r2SCAN+rVV10 predicts that the etch step (*Si)SiF3 → *SiF + SiF2(g) (SiF2 leaving; once the site has reacted with 2 F2) on Si(100)-(2×1), with one F on each dimer atom (1.18 nm² cell) has a ZPVE correction to the reaction barrier of -0.04 eV and a ZPE correction to the reaction energy toward the non-interacting products of -0.09 eV.

r2SCAN+rVV10 gives the etch step (*O)3SnF + H2O(g) → (*O)2SnF(OH)···*OH (H2O adding across the Sn-O back bond; Sn in place of the reacting Si atom) on α-cristobalite SiO2(101) with 4.9 single silanols per nm² (1.63 nm² cell) a zero-point energy correction to the barrier relative to the adsorbed reactant of -0.12 eV, a ZPE correction to the transition-state energy relative to the separated reactants of 0.00 eV, a ZPE correction to E_ads (before reaction) of 0.13 eV and a ΔZPE_rxn (separated reactants → product) of 0.10 eV.

r2SCAN+rVV10 gives the reaction SiHCl3(g) → SiHCl2* + Cl* (dissociative adsorption) at two neighbouring rebonded atoms at a step's foot (bare Ge and bare Ge) on 2×1-reconstructed Si(001) with rebonded SB steps, otherwise H-terminated (4.73 nm² supercell) a ZPE correction to the activation barrier, relative to the adsorbed state of -0.02 eV, a zero-point energy correction to the transition-state energy relative to the separated reactants of -0.02 eV, a ΔZPE_ads before reaction of 0.01 eV and a change in zero-point energy from the separated reactants to the product of 0.01 eV.

r2SCAN+rVV10 gives the etch step *Ti + *OH + HF(g) → *Ti-F + H2O(g) (HF turning OH into H2O; once the site has reacted with 1 HF) on bare anatase TiO2(101) (1.16 nm² cell) a ZPE correction to the activation energy from the adsorbed state of -0.03 eV, a zero-point energy correction to the transition-state energy, relative to the separated reactants of 0.06 eV, a zero-point energy correction to the pre-reaction adsorption energy of 0.08 eV and a ZPE correction to the reaction energy (separated reactants → separated products) of 0.01 eV.

r2SCAN+rVV10 predicts that the etch step (*N)2(*NH)SiF + CHF3(g) → (*N)2SiF2 + *NH(CHF2) (CHF3 breaking the Si-N back bond (to *NH)) on β-Si3N4(0001) passivated by 6.0 NH2 and 6.0 NH per nm² (1.50 nm² supercell) has a ZPE correction to the activation energy from the adsorbed state of -0.04 eV, a zero-point energy correction to the transition-state energy, relative to the separated reactants of -0.01 eV, a zero-point energy correction to the pre-reaction adsorption energy of 0.03 eV and a ΔE_ZPE for the reaction, from isolated reactants to product of 0.01 eV.